Computed values

formula; case; theory; remark; result
initially clean asymmetric-dimer Si(100)-p(2×2) with H added to a coverage of 8.5 × 10¹⁴ atoms/cm²; recoil ejection of SiH2 from the surface, SiH2 recoiling as a unit along the outward normal, bound to the surface by 2 Si–Si bonds, its Si initially 1.28 Å below the uppermost atom, 1.18 nm² supercell at 0 K; DFT (r2SCAN); Bader's method divides the host's own bonds unreliably; "Bader charge on the kicked Si atom before the kick 1.22 e; mean Bader charge ⟨q_Si⟩ of its bonding partners before the recoil 0.03 e"
bare 4H-SiC(11-20); recoil ejection of Si from the surface, Si atom 0.23 Å below the topmost atom, with 3 Si-C bonds to the surface, recoil along the outward surface normal, 1.07 nm² cell, 0 K; DFT (r2SCAN); Bader's method divides the host's own bonds unreliably; "Bader charge on the kicked Si atom before the kick 2.59 e; mean Bader charge ⟨q_C⟩ of its bonding partners before the recoil -2.63 e"